Computed values

Q: What does r²SCAN+rVV10 give for a Si atom (bonded to 3 O and C, and to N of the surface) of intact adsorbed Si(nPr)(OMe)3 on bare TiN(100) (coverage 0.56 per nm²)?
A: The d_min(Si–O) is 1.71 Å, the max. Si-O bond distance is 1.83 Å, the internuclear distance of the silicon-carbon bond is 1.90 Å, the interatomic distance of the Si-N bond (adsorbate to substrate) is 1.78 Å and the Δz above the uppermost heavy atom of the adsorbate-free surface is 2.0 Å.